DFT results

DFT (PBEsol) predicts that PdPtSi (I$\bar{4}$m2) has a density of states within about 0.4 eV of the Fermi level of 0.418 states/eV per atom. DFT-LDA predicts that ordered GaP$_{0.5}$Sb$_{0.5}$ (P3m1) has a density of states within about 0.4 eV of the Fermi level of 0.082 states/eV per atom. DFT (PBE) predicts that the point defect V$_{\mathrm{Al}}^{0}$ (next to 4 Cu and 4 Ni) in Al$_3$Cu$_2$Ni (P2/m) (simulation box of 24 atoms) has a density of states within about 0.4 eV of the Fermi level of 0.273 states/eV per atom. DFT (PBEsol) gives the point defect V$_{\mathrm{Bi}}^{0}$ in Bi$_2$Pt (I4/mmm) (simulation box of 27 atoms) a density of states within about 0.4 eV of the Fermi level of 0.363 states/eV per atom. r2SCAN meta-GGA predicts that B2 AgMg has a density of states within about 0.4 eV of the Fermi level of 0.277 states/eV per atom. DFT-LDA predicts that VNbS4 (P-6m2) has a density of states within about 0.4 eV of the Fermi level of 0.648 states/eV per atom, a spin polarisation near the Fermi level of -8.86 % and a largest spin moment on one atom of 0.640 μB. DFT-LDA predicts that Ru3Ti2Al (P-3m1) has a density of states within about 0.4 eV of the Fermi level of 0.455 states/eV per atom. DFT (PBE) gives the point defect Pt$_{\mathrm{Ga}}^{0}$ (4-fold site) in Al$_2$Ga$_2$ZnPt (R3m) (simulation box of 24 atoms) a density of states within about 0.4 eV of the Fermi level of 0.356 states/eV per atom.